formula & symmetry & case & theory & surface formation energy [J/m2] \\
\hline
γ′-Ni₃Ga & - & (221) slab & r2SCAN & 2.07 \\
BeSiP2 & I-42d & (100) surface & r2SCAN & 1.36 \\
RbLiMoO₄ & Cc & (111̄) slab & r2SCAN & 0.34 \\
PbIn₂O₅ & Cmcm & (110) slab & r²SCAN+rVV10 & 0.88 \\